{"compound": "low-cristobalite SiO2(101) carrying 4.9 single silanol (≡Si–OH) sites per nm²", "system": "etch step (*NH)Si(CH3)3 + HCl(g) → *NH2 + SiCl(CH3)3(g) (HCl breaking the last Si-N back bond), cell area 1.63 nm²", "method": "rev-vdW-DF2//r2SCAN+rVV10", "remark": "r2SCAN+rVV10 missed its lab check on barriers; a higher saddle may lie on the way; the saddle covers only a later part of the step", "activation barrier (from the adsorbed state) [eV]": 1.05, "transition-state energy (relative to the separated reactants) [eV]": 0.17}
{"compound": "baddeleyite-type HfO2", "system": "S_O–N_O pair, charge 0, spin 1/2, on the O site with 4 Hf at a mean 2.20 Å and the O site with 3 Hf at a mean 2.08 Å, about C1 symmetry, nucleus: O with 4 Hf at 2.14 to 2.30 Å, 5.36 Å from the atom with the most spin", "method": "HSE06 hybrid DFT", "remark": "this charge is never the stable one; the sign means little, as η is near 1", "quadrupole coupling eQVzz/h of ¹⁷O [MHz]": 0.89, "field-gradient asymmetry η": 0.97}